Computed values

With transition-state theory on rev-vdW-DF2//r2SCAN+rVV10, we obtain for the reaction Ru(cymene)(chd) → Ru(cymene)* + chd* (Ru(cymene)(chd) = (1,3-cyclohexadiene)(p-cymene)ruthenium) at a full inhibitor layer of bis(dimethylamino)dimethylsilane (bound by SiMe2(NMe2)2 → SiC4H12N* + C2H6N*; 1.1 per nm²), less one molecule per cell, on pristine (100) surface of TiN (1.78 nm² surface unit cell, gas-phase pressure of 10 Pa) (remark: not checked against measurements; with estimated vibrations) a log10(r_net / s⁻¹) per site at 150 °C, competing reactions neglected of -4.5, a log10(r_net / s⁻¹) per site at 250 °C, competing reactions neglected of -4.1 and a log10(r_net / s⁻¹) per site at 350 °C, competing reactions neglected of -3.8.
Calculations on the reaction O-[C6H12BO2]* + HfCl4 → O-HfCl3* + [C6H12BO2]Cl at a full inhibitor layer of pinacolborane (bound by HBpin + H* → BC6H12O2* + H2; 3.3 per nm²) on amorphous HfO2 with 6.7 OH per 100 Å² of surface (1.19 nm² surface unit cell, gas-phase pressure of 10 Pa) with transition-state theory on ωB97M-V//r2SCAN+rVV10 (remark: not checked against measurements; a surface atom is drawn up, over an unknown barrier; an unconfirmed saddle; includes a rearrangement of the surface; one patch of a glass that a learned potential made; other bonds change too; the top may be a constrained point on the way into the layer; with estimated vibrations) yield a log10(r_net / s⁻¹) per site at 150 °C, competing reactions neglected of -12.9, a log10(r_net / s⁻¹) per site at 250 °C, competing reactions neglected of -10.7 and a log10(r_net / s⁻¹) per site at 350 °C, competing reactions neglected of -9.1.
With transition-state theory on rev-vdW-DF2//r2SCAN+rVV10, we obtain for the reaction RuO4 → RuO4* (between the inhibitors) at a full inhibitor layer of 1-octanethiol (bound by OctSH → C8H17S* + ½ H2; 5.7 per nm²) on bare (0001) face of ruthenium (1.57 nm² surface unit cell, gas-phase pressure of 10 Pa) (remark: not checked against measurements; from a constrained structure, not a true saddle; the adsorbed precursor is ionized, so this holds only at about one per cell; the inhibitors move aside, over an unknown barrier; the top may be a constrained point on the way into the layer; with estimated vibrations) a log10(r_net / s⁻¹) per site at 150 °C, competing reactions neglected of -4.9, a log10(r_net / s⁻¹) per site at 250 °C, competing reactions neglected of -3.8 and a log10(r_net / s⁻¹) per site at 350 °C, competing reactions neglected of -3.1.
With transition-state theory on rev-vdW-DF2//r2SCAN+rVV10, we obtain for the reaction Ru(tmm)(CO)3 → Ru(tmm)(CO)2* + CO* (Ru(tmm)(CO)3 = tricarbonyl(trimethylenemethane)ruthenium) at a full inhibitor layer of (dimethylamino)dimethyl(octyl)silane (bound by SiMe2(nOct)(NMe2) → SiC12H28N* + ½ H2; 1.3 per nm²), less one molecule per cell, on bare Cu(111) (1.48 nm² cell, gas at 10 Pa) (remark: not checked against measurements; the product can fall back, so it assumes a further step that takes 1 s; with estimated vibrations) a log10(r_net / s⁻¹) per site at 150 °C, competing reactions neglected of -0.8, a log10(r_net / s⁻¹) per site at 250 °C, competing reactions neglected of -3.1 and a log10(r_net / s⁻¹) per site at 350 °C, competing reactions neglected of -4.7.